First-principles data

With rev-vdW-DF2, we obtain for the band of the antisymmetric deformation of CH3 bonded to C (4 modes per cell) at the reacting site after the step O-HfCl3* + iPrOH → O-HfCl2(OiPr)* + HCl (earlier: HfCl4 binds at O-H and loses Cl as HCl) on hydroxylated (101) face of α-cristobalite SiO₂ with 4.9 OH nm⁻² present as single silanols (1.6 nm² supercell) (remark: such values missed their lab check in r2SCAN+rVV10; the product may have lower forms) an intensity-weighted average harmonic wavenumber of 1434 1/cm.